Q: What does r2SCAN+D3(BJ) give for α-SeO2 (remark: doubtful: two programs disagree under rev-vdW-DF2)?
A: The mean distance to the nearest neighbour is 1.695 Å.

Q: What does r2SCAN meta-GGA give for Al8N2AsP3Sb2 in C2 (on the lattice of Ga8N2AsP3Sb2)?
A: The mean distance to the nearest neighbour is 2.156 Å and the mean distance from the Al site to its first shell of neighbours is 1.960 Å.

Task: estimate the HSE06 hybrid DFT result for orthorhombic AgH2PO4 in No. 43 (on the lattice of KH2PO4).
Answer: mean distance to the nearest neighbour 1.400 Å and mean distance from the Ag site to its 8 nearest neighbours 2.874 Å

Task: estimate the r2SCAN meta-GGA result for tetragonal Hg4SeSTe2 in No. 82 (on the lattice of Cd4SeSTe2).
Answer: mean distance to the nearest neighbour 2.652 Å and mean distance from the Hg site to its 4 nearest neighbours 2.724 Å